Relaxed structures from a DFT study of S on C's site at the C core of the Frank partial of vacancy type in SiC (P63mc)

They can include metastable forms and reference structures, such as a clean host or a free molecule. Learned potentials proposed many of the starting structures, and made any amorphous part.

The defect in the dipole's cell (C359SSi360, charge +2), relaxed in r2SCAN:
720
Lattice="15.9459 -19.0004 0.0069 16.0182 19.0004 0.1043 0 0 12.3107" pbc="T T T"
C 15.936 -9.072 0.031
Si 19.472 -8.428 0.049
C 21.252 -8.991 0.053
C 14.197 -6.488 0.05
C 19.482 -6.544 0.073
Si 15.983 -5.929 0.069
Si 21.236 -5.861 0.076
C 16.032 -4.059 0.106
C 21.254 -3.998 0.096
C 10.711 -3.712 0.066
Si 17.796 -3.437 0.111
Si 12.554 -3.34 0.104
C 9.013 2.875 0.117
Si 10.785 3.764 0.145
Si 21.251 3.987 0.148
C 10.702 5.615 0.118
Si 7.126 5.772 0.055
C 21.277 5.848 0.107
C 16.015 5.929 0.125
Si 12.478 6.386 0.119
Si 17.776 6.568 0.116
C 7.126 7.663 0.067
C 12.475 8.259 0.098
C 17.771 8.46 0.091
Si 10.671 8.698 0.085
Si 15.996 9.077 0.091
C 10.667 10.571 0.066
C 17.874 -1.565 0.152
C 12.692 -1.513 0.188
Si 10.985 -0.879 0.236
Si 16.136 -0.936 0.162
Si 21.359 -0.913 0.152
C 16.128 0.929 0.195
Si 14.396 1.549 0.208
Si 19.542 1.55 0.224
C 14.3 3.409 0.164
C 19.495 3.42 0.158
Si 16.042 4.056 0.155
C 11.042 0.916 0.294
C 21.278 0.915 0.306
Si 9.232 1.016 0.404
Si 6.341 -0.164 1.146
C 4.474 -0.406 1.327
C 25.259 0.46 1.345
C 8.002 -3.343 1.404
C 2.613 -2.922 1.442
Si 4.43 -2.376 1.419
Si 0.781 0.321 1.421
C 16.78 -16.753 1.468
C 18.611 -14.195 1.52
C 13.232 -14.038 1.5
Si 15.025 -13.484 1.513
Si 20.383 -13.499 1.548
C 15.041 -11.569 1.543
C 9.732 -11.101 1.518
Si 13.283 -10.821 1.536
C 7.947 -8.393 1.501
Si 11.515 -8.15 1.539
C 6.166 -5.689 1.476
Si 7.975 -5.253 1.462
Si 24.227 -1.102 1.54
C 30.894 -0.306 1.535
Si 27.183 0.531 1.478
S 6.383 2.232 1.492
Si 2.64 2.893 1.47
C 20.401 -11.584 1.575
Si 18.601 -10.987 1.562
C 18.599 -9.094 1.582
C 13.266 -8.93 1.555
C 23.926 -8.741 1.602
Si 16.828 -8.453 1.578
Si 22.119 -8.297 1.597
C 16.845 -6.566 1.605
C 22.119 -6.434 1.611
C 11.521 -6.267 1.557
Si 18.61 -5.933 1.615
Si 13.342 -5.834 1.592
Si 23.867 -5.705 1.602
C 18.647 -4.063 1.644
C 13.399 -3.984 1.639
C 23.845 -3.887 1.599
Si 20.398 -3.403 1.643
Si 9.823 -3.023 1.608
Si 25.498 -2.973 1.593
C 29.111 -2.932 1.566
C 27.364 2.52 1.562
Si 29.181 3.028 1.574
Si 23.878 3.798 1.577
C 8.056 5.287 1.627
C 23.933 5.645 1.589
Si 25.753 6.001 1.601
Si 20.418 6.504 1.644
C 9.808 8.005 1.631
Si 7.987 8.389 1.609
C 15.128 8.423 1.636
C 20.419 8.386 1.622
Si 23.995 8.716 1.608
Si 13.338 8.948 1.633
Si 18.657 9.07 1.626
C 13.322 10.844 1.609
C 18.641 10.969 1.607
Si 11.515 11.306 1.603
Si 22.203 11.399 1.602
Si 16.857 11.625 1.605
C 11.498 13.218 1.59
C 16.837 13.548 1.583
Si 13.218 14.089 1.581
Si 18.63 14.149 1.576
Si 14.969 16.753 1.553
Si 15.185 -3.419 1.651
C 15.279 -1.554 1.699
C 20.492 -1.543 1.685
Si 13.555 -0.918 1.725
Si 18.733 -0.937 1.695
Si 16.963 1.561 1.733
C 11.692 3.322 1.709
C 16.899 3.437 1.698
C 22.094 3.358 1.691
Si 8.308 3.483 1.663
Si 13.43 3.993 1.699
Si 18.646 4.053 1.692
C 13.38 5.844 1.665
C 18.643 5.929 1.659
Si 9.824 6.146 1.651
Si 15.137 6.538 1.66
C 9.948 -1.185 1.804
C 13.57 0.925 1.757
C 18.698 0.926 1.753
Si 11.837 1.504 1.807
Si 22.168 1.513 1.883
C 8.754 -0.086 2.047
C 7.294 -0.619 2.616
Si 24.478 1.275 2.831
Si 7.189 -2.573 2.916
C 1.72 -0.327 2.948
Si 3.557 0.287 2.925
C 14.038 -16.692 3.003
Si 15.861 -16.094 3.013
C 15.91 -14.171 3.047
Si 12.379 -13.297 3.044
Si 8.85 -7.86 3.041
C 8.836 -5.959 3.02
Si 5.31 -4.976 3.01
C 5.343 -3.025 2.968
C 28.061 -0.27 3.039
C 3.563 2.243 3.011
Si 17.7 -13.546 3.066
C 17.716 -11.633 3.095
C 12.384 -11.384 3.07
Si 15.937 -10.964 3.088
Si 21.262 -10.87 3.125
Si 10.637 -10.572 3.06
C 15.936 -9.072 3.109
C 21.252 -8.991 3.131
C 10.602 -8.68 3.071
Si 14.177 -8.365 3.101
Si 19.471 -8.427 3.128
Si 24.802 -8.032 3.143
C 14.197 -6.488 3.128
C 24.801 -6.165 3.139
Si 15.983 -5.928 3.147
Si 10.665 -5.578 3.095
Si 26.523 -5.263 3.136
C 10.709 -3.71 3.145
Si 22.992 -3.313 3.137
C 26.495 -3.335 3.129
Si 28.158 -2.332 3.1
C 23.156 -1.419 3.111
Si 29.955 0.355 3.071
C 24.698 3.092 3.095
Si 26.541 3.325 3.111
C 5.371 4.905 3.094
C 26.601 5.246 3.135
Si 23.075 6.326 3.139
C 7.126 7.667 3.148
C 23.078 8.2 3.146
C 10.667 10.572 3.146
C 21.304 10.839 3.144
C 15.975 10.979 3.148
Si 14.177 11.554 3.144
Si 19.538 11.573 3.142
C 14.148 13.495 3.124
C 19.526 13.496 3.119
Si 15.927 14.183 3.119
C 15.902 16.115 3.095
Si 17.72 16.739 3.085
C 19.482 -6.544 3.15
Si 21.236 -5.861 3.154
C 16.032 -4.059 3.184
C 21.254 -3.997 3.173
Si 17.796 -3.437 3.189
Si 12.553 -3.34 3.182
C 17.874 -1.565 3.23
Si 16.136 -0.936 3.24
Si 21.359 -0.913 3.23
C 9.026 2.881 3.228
Si 5.269 3.021 3.244
C 14.3 3.409 3.244
C 19.495 3.42 3.236
Si 21.251 3.987 3.226
Si 16.042 4.056 3.234
C 10.704 5.617 3.2
Si 7.127 5.779 3.168
C 21.277 5.848 3.185
C 16.015 5.929 3.204
Si 12.479 6.387 3.203
Si 17.776 6.568 3.195
C 12.475 8.26 3.177
C 17.771 8.46 3.17
Si 10.671 8.698 3.172
Si 21.322 8.947 3.157
Si 15.996 9.077 3.171
C 12.691 -1.512 3.265
Si 10.984 -0.878 3.314
C 16.127 0.929 3.273
Si 14.396 1.549 3.287
Si 19.542 1.55 3.302
Si 10.789 3.767 3.251
C 11.041 0.916 3.369
C 21.278 0.915 3.384
Si 9.231 1.017 3.478
Si 6.331 0.2 4.301
C 4.486 -0.367 4.42
C 25.259 0.46 4.423
C 16.769 -16.754 4.549
Si 7.973 -5.245 4.543
C 8.001 -3.336 4.49
C 2.625 -2.908 4.52
Si 4.45 -2.328 4.497
Si 0.779 0.32 4.502
C 18.611 -14.194 4.602
C 13.231 -14.037 4.577
Si 15.024 -13.484 4.591
C 15.041 -11.568 4.621
C 9.731 -11.1 4.596
Si 18.599 -10.983 4.642
Si 13.283 -10.821 4.614
C 13.266 -8.93 4.633
C 7.946 -8.392 4.579
Si 11.515 -8.15 4.616
C 11.521 -6.266 4.634
C 6.166 -5.685 4.555
C 29.11 -2.933 4.644
Si 24.227 -1.102 4.617
C 30.892 -0.307 4.612
Si 27.183 0.531 4.555
C 6.346 2.301 4.58
C 27.364 2.52 4.639
Si 2.624 2.885 4.57
Si 14.968 16.752 4.632
Si 20.385 -13.481 4.653
C 20.398 -11.572 4.658
C 18.597 -9.091 4.66
C 23.926 -8.741 4.681
Si 16.827 -8.452 4.656
Si 22.119 -8.297 4.676
C 16.845 -6.566 4.682
C 22.119 -6.433 4.689
Si 18.61 -5.933 4.693
Si 13.342 -5.833 4.67
Si 23.867 -5.705 4.68
C 18.647 -4.063 4.721
C 13.399 -3.983 4.717
C 23.845 -3.887 4.676
Si 15.185 -3.419 4.728
Si 20.398 -3.403 4.721
Si 9.82 -3.018 4.688
Si 25.498 -2.973 4.671
Si 29.181 3.027 4.652
Si 8.049 3.333 4.73
Si 23.878 3.798 4.655
C 8.033 5.23 4.704
C 23.933 5.645 4.666
C 13.38 5.842 4.745
C 18.644 5.929 4.738
Si 25.753 6.002 4.679
Si 9.792 6.113 4.732
Si 15.136 6.538 4.739
Si 20.418 6.504 4.722
C 9.801 7.989 4.708
Si 7.987 8.388 4.691
C 15.127 8.423 4.714
C 20.419 8.386 4.7
Si 23.995 8.717 4.686
Si 13.337 8.947 4.713
Si 18.658 9.071 4.704
C 13.322 10.844 4.688
C 18.642 10.971 4.685
Si 11.515 11.306 4.683
Si 22.203 11.402 4.681
Si 16.859 11.628 4.683
C 11.498 13.218 4.668
C 16.841 13.552 4.661
Si 13.218 14.089 4.66
Si 18.636 14.162 4.654
C 15.278 -1.554 4.777
C 20.492 -1.543 4.763
Si 13.554 -0.918 4.803
Si 18.733 -0.938 4.773
C 13.569 0.925 4.835
C 18.698 0.926 4.831
Si 16.963 1.56 4.811
C 11.696 3.32 4.796
C 16.899 3.437 4.776
C 22.094 3.357 4.769
Si 13.43 3.992 4.782
Si 18.646 4.053 4.771
C 9.943 -1.18 4.88
Si 11.834 1.503 4.887
Si 22.168 1.513 4.961
C 8.756 -0.068 5.122
C 7.276 -0.562 5.682
Si 24.478 1.275 5.909
C 5.345 -3.01 6.044
Si 7.179 -2.526 5.979
C 1.715 -0.326 6.029
Si 3.553 0.301 5.997
C 14.035 -16.692 6.082
Si 15.857 -16.095 6.095
C 15.908 -14.171 6.125
Si 17.699 -13.546 6.145
Si 12.378 -13.296 6.121
C 12.383 -11.384 6.148
Si 10.636 -10.571 6.138
C 10.602 -8.679 6.148
Si 8.849 -7.858 6.118
C 8.836 -5.957 6.097
Si 5.312 -4.962 6.085
C 28.059 -0.27 6.117
Si 29.954 0.355 6.149
C 3.58 2.239 6.08
Si 5.393 2.921 6.138
C 17.715 -11.632 6.173
Si 15.937 -10.964 6.166
Si 21.265 -10.87 6.206
C 15.935 -9.072 6.187
C 21.253 -8.99 6.209
Si 14.177 -8.365 6.179
Si 19.472 -8.427 6.206
Si 24.802 -8.033 6.221
C 14.197 -6.488 6.206
C 19.482 -6.544 6.228
C 24.802 -6.166 6.217
Si 15.983 -5.928 6.225
Si 21.237 -5.861 6.231
Si 10.664 -5.576 6.173
Si 26.523 -5.263 6.214
C 10.709 -3.708 6.222
Si 22.992 -3.314 6.215
C 26.495 -3.335 6.207
Si 28.157 -2.333 6.178
C 23.156 -1.419 6.189
C 24.698 3.092 6.172
Si 26.541 3.325 6.189
C 5.38 4.881 6.163
C 26.601 5.246 6.213
Si 7.119 5.762 6.232
Si 23.075 6.326 6.217
C 7.128 7.661 6.224
C 23.078 8.2 6.223
C 17.771 8.461 6.248
Si 10.667 8.69 6.246
Si 21.322 8.949 6.234
Si 15.996 9.077 6.248
C 10.666 10.567 6.223
C 21.304 10.841 6.222
C 15.976 10.98 6.226
Si 14.178 11.554 6.222
Si 19.539 11.578 6.22
C 14.148 13.495 6.201
C 19.529 13.501 6.197
Si 15.928 14.184 6.196
C 15.903 16.116 6.173
Si 17.722 16.744 6.161
C 16.032 -4.059 6.261
C 21.254 -3.997 6.251
Si 17.796 -3.437 6.267
Si 12.552 -3.338 6.259
C 17.874 -1.565 6.307
C 12.689 -1.511 6.343
Si 16.136 -0.936 6.318
Si 21.359 -0.914 6.308
C 8.991 2.867 6.28
C 14.301 3.408 6.323
C 19.495 3.42 6.313
Si 10.745 3.751 6.316
Si 21.251 3.987 6.303
Si 16.042 4.055 6.312
C 10.694 5.607 6.276
C 21.278 5.848 6.263
C 16.015 5.928 6.282
Si 12.469 6.38 6.278
Si 17.776 6.568 6.273
C 12.472 8.256 6.254
Si 10.98 -0.874 6.392
C 11.039 0.917 6.449
C 16.127 0.928 6.35
Si 14.394 1.548 6.365
Si 19.542 1.55 6.38
C 21.278 0.915 6.461
Si 9.224 1.024 6.553
Si 6.347 0.222 7.371
C 4.489 -0.36 7.495
C 25.258 0.46 7.5
C 16.776 -16.752 7.623
C 6.167 -5.681 7.631
Si 7.972 -5.236 7.616
C 7.999 -3.323 7.558
C 2.627 -2.905 7.598
Si 4.452 -2.317 7.57
Si 0.779 0.322 7.577
Si 27.183 0.531 7.633
C 6.351 2.286 7.637
Si 2.647 2.883 7.624
C 18.613 -14.196 7.676
C 13.23 -14.037 7.655
Si 15.023 -13.484 7.668
Si 20.396 -13.503 7.706
C 15.04 -11.568 7.698
C 20.4 -11.581 7.732
C 9.731 -11.1 7.673
Si 18.603 -10.987 7.718
Si 13.283 -10.821 7.692
C 18.598 -9.092 7.737
C 13.266 -8.93 7.71
Si 16.828 -8.453 7.733
C 7.946 -8.392 7.656
Si 11.515 -8.149 7.693
C 11.522 -6.266 7.711
Si 13.342 -5.833 7.747
Si 25.498 -2.973 7.748
C 29.11 -2.933 7.721
Si 24.227 -1.102 7.695
C 30.89 -0.307 7.69
C 27.363 2.52 7.717
Si 29.179 3.027 7.729
Si 23.878 3.798 7.733
C 23.933 5.645 7.744
C 11.497 13.217 7.745
C 16.842 13.553 7.738
Si 13.218 14.089 7.736
Si 18.637 14.165 7.731
Si 14.968 16.753 7.708
C 23.927 -8.743 7.758
Si 22.12 -8.297 7.753
C 16.845 -6.566 7.76
C 22.119 -6.433 7.767
Si 18.61 -5.933 7.77
Si 23.867 -5.706 7.757
C 18.647 -4.063 7.799
C 13.399 -3.983 7.794
C 23.845 -3.888 7.754
Si 15.185 -3.418 7.806
Si 20.398 -3.403 7.799
Si 9.819 -3.016 7.764
C 20.492 -1.544 7.84
Si 8.043 3.316 7.793
C 22.094 3.357 7.847
Si 18.647 4.053 7.848
C 8.031 5.222 7.778
C 13.376 5.84 7.821
C 18.644 5.929 7.815
Si 25.753 6.002 7.756
Si 9.785 6.106 7.805
Si 15.133 6.536 7.816
Si 20.418 6.504 7.799
C 9.8 7.985 7.787
Si 7.987 8.384 7.764
C 15.126 8.422 7.791
C 20.419 8.387 7.777
Si 23.994 8.717 7.763
Si 13.335 8.945 7.788
Si 18.658 9.072 7.781
C 13.322 10.843 7.764
C 18.643 10.972 7.762
Si 11.514 11.304 7.759
Si 22.204 11.405 7.757
Si 16.86 11.63 7.76
C 15.277 -1.554 7.854
Si 13.552 -0.918 7.88
Si 18.733 -0.938 7.851
C 13.567 0.925 7.913
C 18.698 0.926 7.908
Si 16.963 1.56 7.889
C 11.683 3.32 7.864
C 16.901 3.436 7.853
Si 13.419 3.99 7.854
C 9.945 -1.181 7.96
Si 11.831 1.504 7.963
Si 22.168 1.513 8.039
C 8.759 -0.072 8.201
C 7.277 -0.564 8.76
Si 7.178 -2.529 9.049
Si 24.478 1.274 8.987
C 5.345 -3.012 9.12
C 1.715 -0.326 9.105
Si 3.554 0.3 9.062
C 14.035 -16.692 9.158
Si 15.857 -16.095 9.164
C 15.908 -14.171 9.201
Si 17.7 -13.547 9.214
Si 12.378 -13.297 9.199
C 17.715 -11.633 9.249
C 12.383 -11.384 9.226
Si 15.937 -10.964 9.242
Si 10.637 -10.572 9.215
C 10.602 -8.68 9.226
Si 8.85 -7.86 9.193
C 8.837 -5.959 9.169
Si 10.665 -5.578 9.249
Si 5.312 -4.963 9.161
C 28.059 -0.27 9.194
Si 29.953 0.355 9.226
C 3.58 2.238 9.151
Si 5.393 2.918 9.154
C 5.38 4.879 9.234
Si 17.722 16.744 9.236
Si 21.265 -10.871 9.276
C 15.935 -9.072 9.264
C 21.253 -8.991 9.286
Si 14.177 -8.365 9.256
Si 19.473 -8.428 9.282
Si 24.802 -8.034 9.297
C 14.197 -6.488 9.283
C 19.482 -6.544 9.306
C 24.802 -6.166 9.295
Si 15.983 -5.928 9.302
Si 21.237 -5.861 9.309
Si 26.523 -5.263 9.29
C 16.032 -4.059 9.339
C 21.254 -3.998 9.329
C 10.71 -3.71 9.298
Si 17.796 -3.437 9.344
Si 12.553 -3.339 9.336
Si 22.992 -3.313 9.292
C 26.494 -3.335 9.284
Si 28.157 -2.333 9.255
C 23.156 -1.419 9.266
C 24.698 3.092 9.25
Si 26.541 3.325 9.267
C 26.601 5.246 9.291
Si 7.119 5.76 9.298
C 21.278 5.848 9.34
Si 23.075 6.326 9.295
Si 17.776 6.568 9.349
C 7.128 7.66 9.3
C 23.078 8.2 9.301
C 12.472 8.255 9.332
C 17.771 8.46 9.324
Si 10.667 8.689 9.321
Si 21.322 8.948 9.311
Si 15.996 9.077 9.324
C 10.666 10.567 9.3
C 21.304 10.84 9.298
C 15.976 10.98 9.302
Si 14.178 11.553 9.298
Si 19.539 11.577 9.296
C 14.148 13.494 9.278
C 19.529 13.501 9.274
Si 15.928 14.184 9.273
C 15.902 16.116 9.25
C 17.874 -1.565 9.385
C 12.69 -1.512 9.421
Si 16.136 -0.936 9.395
Si 21.359 -0.914 9.385
C 16.127 0.928 9.428
Si 14.395 1.548 9.441
C 8.989 2.864 9.359
C 14.301 3.408 9.396
C 19.495 3.42 9.391
Si 10.744 3.751 9.388
Si 21.251 3.987 9.381
Si 16.041 4.055 9.387
C 10.693 5.606 9.352
C 16.015 5.928 9.358
Si 12.468 6.379 9.354
Si 10.981 -0.876 9.469
C 11.039 0.916 9.529
C 21.278 0.915 9.539
Si 19.542 1.55 9.457
Si 9.225 1.021 9.627
Si 6.344 0.203 10.429
C 8.006 -3.344 10.624
Si 4.449 -2.328 10.642
C 4.489 -0.366 10.567
C 25.259 0.46 10.578
C 16.768 -16.754 10.697
C 18.611 -14.196 10.75
C 13.231 -14.038 10.733
Si 15.024 -13.484 10.745
C 7.947 -8.393 10.733
C 6.167 -5.687 10.707
Si 7.976 -5.252 10.689
C 2.625 -2.908 10.675
Si 0.777 0.319 10.651
Si 27.183 0.531 10.711
C 6.345 2.295 10.694
Si 2.625 2.883 10.678
Si 20.386 -13.485 10.76
C 15.041 -11.569 10.776
C 20.398 -11.575 10.806
C 9.732 -11.101 10.751
Si 18.6 -10.984 10.794
Si 13.283 -10.821 10.769
C 18.598 -9.092 10.815
C 13.266 -8.93 10.788
C 23.926 -8.742 10.835
Si 16.827 -8.452 10.81
Si 22.12 -8.298 10.829
Si 11.515 -8.15 10.771
C 16.845 -6.566 10.838
C 22.119 -6.434 10.845
C 11.522 -6.267 10.788
Si 18.61 -5.934 10.848
Si 13.342 -5.834 10.824
Si 23.867 -5.705 10.835
C 23.845 -3.887 10.832
Si 9.824 -3.022 10.841
Si 25.498 -2.973 10.826
C 29.11 -2.933 10.799
Si 24.227 -1.102 10.773
C 30.891 -0.307 10.768
C 27.364 2.52 10.795
Si 29.181 3.027 10.807
Si 23.878 3.798 10.811
C 23.933 5.645 10.822
Si 25.753 6.002 10.834
Si 7.987 8.386 10.838
Si 23.995 8.717 10.841
C 13.322 10.843 10.841
C 18.642 10.97 10.839
Si 11.515 11.305 10.835
Si 22.203 11.4 10.834
Si 16.859 11.628 10.837
C 11.497 13.218 10.822
C 16.841 13.552 10.815
Si 13.218 14.089 10.813
Si 18.636 14.161 10.807
Si 14.967 16.752 10.785
C 18.647 -4.063 10.877
C 13.399 -3.984 10.871
Si 15.185 -3.419 10.883
Si 20.398 -3.403 10.876
C 15.278 -1.555 10.932
C 20.492 -1.544 10.918
Si 18.733 -0.938 10.928
Si 8.047 3.332 10.861
C 11.694 3.32 10.932
C 16.899 3.437 10.93
C 22.094 3.358 10.924
Si 13.428 3.992 10.928
Si 18.646 4.053 10.925
C 8.034 5.228 10.853
C 13.379 5.842 10.896
C 18.644 5.929 10.892
Si 9.792 6.112 10.88
Si 15.136 6.537 10.892
Si 20.418 6.504 10.877
C 9.801 7.988 10.865
C 15.127 8.422 10.868
C 20.419 8.386 10.854
Si 13.337 8.946 10.864
Si 18.658 9.071 10.858
C 9.947 -1.186 11.04
Si 13.554 -0.918 10.957
C 13.57 0.925 10.991
C 18.698 0.926 10.986
Si 11.835 1.503 11.039
Si 16.963 1.56 10.966
Si 22.168 1.513 11.116
C 8.756 -0.087 11.289
C 7.278 -0.621 11.807
Si 7.183 -2.598 12.117
Si 3.551 0.283 12.126
Si 24.478 1.275 12.064
Si 5.27 2.999 12.057
C 14.038 -16.692 12.237
Si 15.861 -16.095 12.245
C 8.837 -5.961 12.249
Si 5.31 -4.982 12.238
C 5.339 -3.03 12.197
C 1.716 -0.328 12.182
C 3.557 2.235 12.22
C 15.91 -14.172 12.279
Si 17.7 -13.546 12.292
Si 12.379 -13.297 12.277
C 17.716 -11.633 12.326
C 12.384 -11.384 12.303
Si 15.937 -10.965 12.32
Si 10.637 -10.572 12.293
C 10.602 -8.68 12.303
Si 14.177 -8.365 12.334
Si 8.85 -7.861 12.272
Si 10.665 -5.58 12.327
Si 28.158 -2.333 12.333
C 23.156 -1.419 12.344
C 28.06 -0.27 12.272
Si 29.955 0.355 12.304
C 24.698 3.092 12.328
Si 26.541 3.325 12.344
C 5.372 4.89 12.306
C 15.901 16.115 12.327
Si 17.719 16.739 12.312
Si 21.262 -10.871 12.355
Si 24.802 -8.032 12.374
C 24.801 -6.165 12.373
Si 26.523 -5.263 12.368
Si 22.992 -3.313 12.37
C 26.495 -3.335 12.362
C 26.601 5.246 12.368
Si 23.075 6.325 12.372
C 23.078 8.2 12.379
Si 21.322 8.947 12.389
C 21.304 10.839 12.376
C 15.975 10.979 12.38
Si 14.177 11.553 12.376
Si 19.537 11.572 12.374
C 14.147 13.494 12.356
C 19.525 13.494 12.352
Si 15.927 14.182 12.35
